## N2 O3 Ti3 (Cm, no. 8)
DFT (r2SCAN) results
titanium 3d occupation number per atom: 2.0
occupied Ti 3d band centre relative to the VBM: -3.35 eV
oxygen 2p occupation number per atom: 4.9
occupied O 2p band centre relative to the VBM: -3.46 eV
nitrogen 2p occupation number per atom: 4.1
occupied N 2p band centre relative to the VBM: -2.09 eV

## Ba3Ge2P4 (C2/c)
r²SCAN+rVV10 results
barium 5p occupation number per atom: 6.0
occupied Ba 5p band centre relative to the VBM: -12.98 eV
germanium 4s occupation number per atom: 1.3
occupied Ge 4s band centre relative to the VBM: -8.99 eV
germanium 4p occupation number per atom: 2.5
phosphorus 3p occupation number per atom: 4.4

## Ba7 La1 (Fm-3m, no. 225)
DFT (r2SCAN) results
barium 5p occupation number per atom: 6.0
occupied Ba 5p band center relative to the Fermi level: -14.53 eV
lanthanum 5d occupation number per atom: 2.5
occupied La 5d band center relative to the Fermi level: -0.53 eV
lanthanum 4f occupation number per atom: 0.1
occupied La 4f band center relative to the Fermi level: -0.38 eV

## Ga3 Ge4 Sr2 (Cmce, no. 64)
DFT (r2SCAN) results
gallium 4s occupation number per atom: 1.2
occupied Ga 4s band center relative to the Fermi level: -6.42 eV
gallium 4p occupation number per atom: 2.1
occupied Ga 4p band center relative to the Fermi level: -4.09 eV
germanium 4s occupation number per atom: 1.5
occupied Ge 4s band center relative to the Fermi level: -7.97 eV

## CsLi2TlCl6 (Cm)
r²SCAN+rVV10 results
cesium 5p occupation number per atom: 6.0
occupied Cs 5p band centre relative to the VBM: -5.67 eV
thallium 6s occupation number per atom: 1.0
occupied Tl 6s band centre relative to the VBM: -5.56 eV
thallium 6p occupation number per atom: 1.3
chlorine 3p occupation number per atom: 5.6

## Sc3Ga4Ge2 (P-62m)
DFT (r2SCAN) results
scandium 3d occupation number per atom: 2.0
occupied Sc 3d band center relative to the Fermi level: -2.09 eV
gallium 4s occupation number per atom: 1.1
occupied Ga 4s band center relative to the Fermi level: -7.08 eV
gallium 4p occupation number per atom: 2.2
occupied Ga 4p band center relative to the Fermi level: -4.25 eV

## Ag2 Cl6 Cr1 (P-1, no. 2)
r²SCAN+U+rVV10 results
silver 4d occupation number per atom: 9.7
occupied Ag 4d band center relative to the Fermi level: -2.69 eV
chromium 3d occupation number per atom: 4.5
occupied Cr 3d band center relative to the Fermi level: -2.96 eV
chlorine 3p occupation number per atom: 5.4
occupied Cl 3p band center relative to the Fermi level: -3.00 eV

## Al2 Cu6 Mg1 (C2/c, no. 15)
DFT (r2SCAN) results
copper 3d occupation number per atom: 9.8
occupied Cu 3d band center relative to the Fermi level: -3.63 eV
aluminum 3p occupation number per atom: 2.8
occupied Al 3p band center relative to the Fermi level: -4.19 eV

## Co2 Fe6 Mn1 (C2/m, no. 12)
DFT (r2SCAN) results
manganese 3d occupation number per atom: 5.8
occupied Mn 3d band center relative to the Fermi level: -1.98 eV
iron 3d occupation number per atom: 6.8
occupied Fe 3d band center relative to the Fermi level: -2.46 eV
cobalt 3d occupation number per atom: 7.8
occupied Co 3d band center relative to the Fermi level: -2.53 eV

## K7Pt4(CN)16·6H2O (P-1, no. 2)
r²SCAN+rVV10 results
oxygen 2p occupation number per atom: 5.0
occupied O 2p band center relative to the Fermi level: -4.45 eV
nitrogen 2p occupation number per atom: 3.6
occupied N 2p band center relative to the Fermi level: -3.56 eV
hydrogen 1s occupation number per atom: 0.4
occupied H 1s band center relative to the Fermi level: -7.67 eV

## CrB-type ZrAl
DFT (r2SCAN) results
zirconium 4d occupation number per atom: 3.1
occupied Zr 4d band center relative to the Fermi level: -1.40 eV
aluminum 3p occupation number per atom: 2.3
occupied Al 3p band center relative to the Fermi level: -2.43 eV

## Cu3 F4 H8 N2 O12 P4 (P21/c, no. 14)
r²SCAN+U+rVV10 results
nitrogen 2p occupation number per atom: 4.2
occupied N 2p band centre relative to the VBM: -6.87 eV
hydrogen 1s occupation number per atom: 0.5
occupied H 1s band centre relative to the VBM: -7.13 eV
copper 3d occupation number per atom: 9.2
occupied Cu 3d band centre relative to the VBM: -3.15 eV

## Br6 Cs2 Ir1 Rb1 (Fm-3m, no. 225)
r²SCAN+rVV10 results
cesium 5p occupation number per atom: 6.0
occupied Cs 5p band centre relative to the VBM: -7.63 eV
rubidium 4p occupation number per atom: 6.0
occupied Rb 4p band centre relative to the VBM: -10.40 eV
iridium 5d occupation number per atom: 7.6
occupied Ir 5d band centre relative to the VBM: -1.99 eV

## Ag1 Er1 Pb1 (P-62m, no. 189)
DFT (r2SCAN) results
erbium 5d occupation number per atom: 2.0
occupied Er 5d band center relative to the Fermi level: -2.41 eV
silver 4d occupation number per atom: 9.8
occupied Ag 4d band center relative to the Fermi level: -5.27 eV
lead 6s occupation number per atom: 1.5
occupied Pb 6s band center relative to the Fermi level: -9.49 eV

## B4 Ni1 O10 Sc2 (P21/c, no. 14)
r²SCAN+U results
oxygen 2p occupation number per atom: 4.9
occupied O 2p band centre relative to the VBM: -3.84 eV

## Au3 Pd1 Sc4 (Pmmm, no. 47)
DFT (r2SCAN) results
scandium 3d occupation number per atom: 1.8
occupied Sc 3d band center relative to the Fermi level: -2.43 eV
palladium 4d occupation number per atom: 9.3
occupied Pd 4d band center relative to the Fermi level: -3.47 eV
gold 5d occupation number per atom: 9.6
occupied Au 5d band center relative to the Fermi level: -5.28 eV

## Mn3 Ni1 O8 Zn2 (C2/m, no. 12)
r²SCAN+U results
zinc 3d occupation number per atom: 9.9
occupied Zn 3d band centre relative to the VBM: -6.01 eV
nickel 3d occupation number per atom: 8.2
occupied Ni 3d band centre relative to the VBM: -3.67 eV
manganese 3d occupation number per atom: 4.9
occupied Mn 3d band centre relative to the VBM: -4.72 eV

## sulvanite Cu3VS4 (P-43m)
DFT (r2SCAN) results
copper 3d occupation number per atom: 9.6
occupied Cu 3d band centre relative to the VBM: -2.52 eV
vanadium 3d occupation number per atom: 3.9
occupied V 3d band centre relative to the VBM: -3.07 eV
sulfur 3p occupation number per atom: 4.7
occupied S 3p band centre relative to the VBM: -3.84 eV

## C14H18Cl2N2O2Pd (P21/c, no. 14)
r²SCAN+rVV10 results
nitrogen 2p occupation number per atom: 3.9
occupied N 2p band centre relative to the VBM: -6.76 eV
hydrogen 1s occupation number per atom: 0.6
occupied H 1s band centre relative to the VBM: -6.25 eV
palladium 4d occupation number per atom: 8.8
occupied Pd 4d band centre relative to the VBM: -1.55 eV

## K2ZrTe3O12 (R-3m)
DFT (r2SCAN) results
tellurium 5p occupation number per atom: 1.2
occupied Te 5p band centre relative to the VBM: -5.59 eV
oxygen 2p occupation number per atom: 5.0
occupied O 2p band centre relative to the VBM: -2.22 eV

## AgBi2RhO6 (R3)
DFT (r2SCAN) results
silver 4d occupation number per atom: 9.8
occupied Ag 4d band centre relative to the VBM: -2.47 eV
bismuth 6s occupation number per atom: 1.6
occupied Bi 6s band centre relative to the VBM: -9.21 eV
bismuth 6p occupation number per atom: 1.2
occupied Bi 6p band centre relative to the VBM: -5.00 eV

## Y3Rh9Si2Sb3 (P-62m)
DFT (r2SCAN) results
antimony 5s occupation number per atom: 1.5
occupied Sb 5s band center relative to the Fermi level: -10.68 eV
antimony 5p occupation number per atom: 3.2
occupied Sb 5p band center relative to the Fermi level: -4.62 eV

## Ba3WO6 (P21/c)
DFT (r2SCAN) results
barium 5p occupation number per atom: 5.9
occupied Ba 5p band centre relative to the VBM: -10.71 eV
tungsten 5d occupation number per atom: 3.1
occupied W 5d band centre relative to the VBM: -3.67 eV
oxygen 2p occupation number per atom: 5.2
occupied O 2p band centre relative to the VBM: -1.70 eV

## Al3 Zn4 (P-1, no. 2)
DFT (r2SCAN) results
zinc 3d occupation number per atom: 9.9
occupied Zn 3d band center relative to the Fermi level: -7.97 eV
aluminum 3p occupation number per atom: 2.8
occupied Al 3p band center relative to the Fermi level: -4.43 eV